Calculated properties

Formula; Symmetry; System; Method; Remark; Result
grain-boundary diffusion of Al vacancies along the Σ3 (111)[1-10] symmetric tilt boundary of CsCl-type RhAl; -; -; DFT-PBEsol; not checked against measurements; ΔE_seg (reference: same defect in bulk RhAl, negative = segregation favored) -0.93 eV
adsorbate-free Mo(110); -; reaction MoO2Cl2 → MoOCl2* + O* (dissociative adsorption), 1.12 nm² cell; r2SCAN+rVV10; "not checked against measurements; other bonds change too"; reaction energy from separated reactants to product -5.49 eV
hydrolysis of the Si–N bond in the silicon nitride cluster model SiH(OH)2-NHSiH3 by water in aqueous solution; -; 3 further explicit waters, in pure water, an alternative to the lowest path found, associative path; LC-ωPBE-D3(BJ)/SMD//B3LYP-D4; "this method missed its lab check; ωB97M-V's Si-N barriers are far below those from measured etch rates"; activation free energy at 25 °C (largest rise from the reactants or any earlier minimum) 85.4 kJ/mol
platinum silicide; Pnma; randomly distributed substitutional Si on Pt sites, 6.0 per 100 lattice sites, or 12% of the Pt sites; r2SCAN on PBEsol geometries; "the perfect host distorts too; many defects may have changed form on relaxing"; "approximate percentage of the projected density of states at EF on Si atoms 29 %; approximate percentage of the projected density of states at EF on Pt atoms 71 %"
solid Al2(tmeda)(Me)6; -; molecular crystal, space group P21/c, 2 formula units per primitive cell; rev-vdW-DF2; "this method missed its lab check on differences between like compounds; this functional's sublimation energies depend on the pseudopotentials"; "electronic energy change on sublimation (no vibrational terms) 140.5 kJ/mol; heat of sublimation at 298 K 134.8 kJ/mol; E(unrelaxed isolated molecule) − E(crystal per molecule) 146.7 kJ/mol; energy of the gas-phase optimised molecule relative to the isolated molecule in its crystal conformation -6.1 kJ/mol"
ZrO2, polar orthorhombic phase (Pca21); -; (111) film at -3% biaxial strain, uniform polarization reversal through the tetragonal structure; DFT (LDA); "not checked against measurements; the tetragonal structure is distorted"; "ΔEsw (switching barrier) 22.8 meV per formula unit; c-axis spontaneous polarization, half the polarization change on switching 62.5 μC/cm2"
amorphous In-Zn-O with In:Zn = 2:1; -; "Zn atom (neighbours O at 1.99, 2.02 and 2.04 Å; H at 1.62 Å; nearest metal In at 2.90 Å; 1.62 Å from the defect) at an O vacancy holding one H (charge +1; as H on metal; the missing O was bonded to 3 In and 1 Zn; nearest metals Zn at 1.8 Å, In at 2.1 Å, In at 2.3 Å, In at 2.6 Å and In at 3.4 Å)"; HSE06 on r2SCAN geometries; "such values missed their lab check; a learned potential made the glass; the sign means little, as η is near 1"; "⁶⁷Zn quadrupolar coupling constant C_Q -21.4 MHz; asymmetry parameter of the nuclear quadrupole interaction 0.90"
the reaction Ru(EtCp)(dmpd)* → Ru(CH3C(CH)CHC(CH2)CH3)(EtCp)* + H* on Ru(0001) precovered with 5.0 O per nm²; -; 1.59 nm² cell, dmpd: 2,4-dimethylpentadienyl; r2SCAN+rVV10//rev-vdW-DF2; the same calculation in rev-vdW-DF2 missed its lab check on clean surfaces' barriers; "Ea from the adsorbed reactant 0.49 eV; ΔΔE_TS (covered − clean, each vs. gas phase) 0.18 eV"
gaseous Si(OH)(OtBu)3; -; name: tris(tert-butoxy)(hydroxy)silane; ωB97X-D3(BJ); -; "minimum center–ligand bond length r(Si–O) 1.626 Å; maximum Si–O distance (central atom to ligand) 1.645 Å; minimum O-Si-O angle 105 °; widest O–Si–O angle 115 °"
methylated a-SiO2 slab modeling SiOCH, bearing 2.8 Si-CH3 groups and 1.4 OH groups per nm²; -; "reaction O-H* + Ru(acac)3 → O-Ru(acac)2* + Hacac (Ru(acac)3 = tris(acetylacetonato)ruthenium) at a full inhibitor layer of bis(dimethylamino)dimethylsilane (bound by SiMe2(NMe2)2 + H* → SiC4H12N* + C2H7N; 0.7 per nm²), 1.45 nm² cell"; optB88-vdW//r2SCAN+rVV10; "not checked against measurements; one patch of a glass that a learned potential made; the slab may have a lower form"; "transition-state energy relative to the separated reactants 1.06 eV; reaction energy from the separated reactants to the adsorbed products 0.60 eV; reaction energy between isolated reactants and isolated products 1.27 eV"
Mo_Ru in a-Ru80P20; -; mean over sites; RPBE on r2SCAN geometries; "the same calculation in r2SCAN missed its lab check; a learned potential made the glass; sites were chosen for an easy hop of the host's atom"; Q − Q_self for the vacancy hop, with Ru as the self-diffusing atom (barrier difference less binding) -0.35 eV
cleavage of hydrogen from surface-bound COOH, with CO2 and H both staying adsorbed, on NbSi2(10-12) terminated by silicon; -; -; harmonic transition-state theory on rev-vdW-DF2; "this method missed its lab check on barriers; the surface itself rearranges"; common logarithm of the rate constant of the back reaction in s⁻¹ per site, at 300 °C and unit coverages 4.2
boron nitride; F-43m; B-site Sn at the (111) ISF, charge +1; DFT-r2SCAN; not checked against measurements; dopant segregation energy at the site closest to the fault plane, taken from the side of the polar fault with the lower dopant energy, negative values meaning segregation is favored -0.500 eV
Rh(CH3C(O)CHC(CH2)O)(C2H4)2 adsorbed on the Rh(211) surface; -; -; rev-vdW-DF2; this method missed its lab check; reaction energy to form it from solid rhodium and gaseous CH4, H2O and H2 6.54 eV
bare TiN(100); -; "bis(ethylcyclopentadienyl)ruthenium adsorbed on a full inhibitor layer of butyltrihydroxysilane (bound by Si(nBu)(OH)3 → SiC4H11O3* + ½ H2; 5.6 per nm²), less one molecule per cell,, 1.78 nm² cell"; rev-vdW-DF2//r2SCAN+rVV10; not checked against measurements; molecular ΔE_ads (negative for binding) -0.59 eV
wurtzite gallium(III) nitride; P63mc; arsenic-on-nitrogen substitution, net spin 1 μB at charge +1 and 0 μB at charge 0; HISS + one-dimensional multiphonon theory with HSE06 coupling; "from an extrapolated curve; near or past the s-wave limit, so it only shows fast capture; such values missed their lab check badly, and real capture can be far faster"; direct nonradiative multiphonon hole capture cross section at T = 300 K, initial charge state 0 5.4e-14 cm²